Calculated properties

At the GGA-PBEsol level, Ba on Si's site in 4H-SiC in P63mc (4H polytype, quasi-cubic (k) Si site, charge -2) (remark: from a small supercell, whose images affect the defect strongly) shows a Ba–C distance to the 3 nearest C neighbors of 2.38 angstrom, a Ba–C bond-stretching force constant (3 nearest C neighbours) of 9.5 eV/Å², a distance between Ba and its 4th closest C neighbour of 2.46 angstrom and a Ba–C stretching force constant for the 4th nearest C atom of 8.0 eV/Å².